Computed values

Crystal	Space group	System	experiment	Theory	Result
stannite-type Cu₂MgSnS₄	-	-	-	r²SCAN	density ρ 4.01 g/cm3; energy relative to the most stable decomposition products 19 meV per atom; energy of cohesion 3.80 eV atom⁻¹
BaNi2F6	P-31m	-	-	r²SCAN	density ρ 4.50 g/cm3; energy relative to the most stable decomposition products 32 meV per atom; energy of cohesion 4.74 eV atom⁻¹
Mn₄Fe₂Ga₃	I4/mmm	-	-	r²SCAN	density ρ 7.33 g/cm3; energy relative to the most stable decomposition products 56 meV per atom; energy of cohesion 3.54 eV atom⁻¹; DOS at EF 0.39 per eV per atom
Pd₃As	I4̄	-	density 10.88 g/cm³ (tetragonal, synthetic)	r²SCAN	density ρ 10.69 g/cm3; energy relative to the most stable decomposition products -23 meV per atom; energy of cohesion 4.16 eV atom⁻¹; DOS at EF 0.38 per eV per atom
BiThTe	P4/nmm	-	-	r2SCAN+rVV10	density ρ 10.10 g/cm3; energy relative to the most stable decomposition products -31 meV per atom; energy of cohesion 4.85 eV atom⁻¹; DOS at EF 0.48 per eV per atom
RaCr2O6	C2/m	-	-	r2SCAN+U	density ρ 5.08 g/cm3; energy relative to the most stable decomposition products 106 meV per atom
RePd₃	P6̄m2	-	-	r2SCAN+rVV10	density ρ 14.38 g/cm3; energy relative to the most stable decomposition products 32 meV per atom; energy of cohesion 5.32 eV atom⁻¹; DOS at EF 1.08 per eV per atom
Ti3W	Fm-3m	-	-	r²SCAN	density ρ 8.23 g/cm3; energy relative to the most stable decomposition products 81 meV per atom; energy of cohesion 5.45 eV atom⁻¹; DOS at EF 1.38 per eV per atom
PdPtTe	P2₁/m	no spin	-	r2SCAN+rVV10	density ρ 12.15 g/cm3; energy of cohesion 4.48 eV atom⁻¹; DOS at EF 0.457 per eV per atom
La3Bi2Te	C2/c	no spin	-	r2SCAN+rVV10	density ρ 7.51 g/cm3; energy of cohesion 4.89 eV atom⁻¹; DOS at EF 0.363 per eV per atom
Th2IrBr2	R-3m	-	-	rev-vdW-DF2	density ρ 8.92 g/cm3; energy relative to the most stable decomposition products -58 meV per atom; DOS at EF 0.58 per eV per atom
HoCrO₄Br	C2/m	-	-	r2SCAN+U	density ρ 5.26 g/cm3; energy relative to the most stable decomposition products 33 meV per atom
La₂PI₂	P3̄m1	-	-	rev-vdW-DF2	density ρ 5.35 g/cm3; energy relative to the most stable decomposition products -49 meV per atom; DOS at EF 0.38 per eV per atom
NaInO₂	R3̄m	-	-	r²SCAN	density ρ 5.70 g/cm3; energy relative to the most stable decomposition products -171 meV per atom; energy of cohesion 4.17 eV atom⁻¹
YSn₂	Cmcm	-	-	r²SCAN	density ρ 6.85 g/cm3; energy relative to the most stable decomposition products -20 meV per atom; energy of cohesion 4.19 eV atom⁻¹; DOS at EF 0.39 per eV per atom
Li₂InAlTe₄	I4̄	-	-	r²SCAN	density ρ 4.35 g/cm3; energy relative to the most stable decomposition products -1 meV per atom; energy of cohesion 3.10 eV atom⁻¹